{"compound": "*SiCl2 → *SiCl + *Cl over Ni(111)", "method": "rev-vdW-DF2", "Si-Cl bond length in the transition state (breaking bond) [Å]": 2.54, "magnitude of the TS imaginary frequency with the slab atoms held fixed [1/cm]": 90, "net Bader charge of the adsorbate at the transition state [e]": 0.10, "change in forward activation energy on including zero-point energy [eV]": -0.01}